Simulation summary

| Crystal | Space group | Functional | Result |
|---|---|---|---|
| Ba3SrLa4N4Se4 | No. 1 | DFT (r2SCAN) | mean nearest-neighbour (NN) separation for strontium 2.677 Å |
| Sr5MgSn2O | No. 8 | DFT-PBEsol | mean nearest-neighbour (NN) separation for strontium 2.579 Å; mean nearest-neighbour (NN) separation for magnesium 2.085 Å |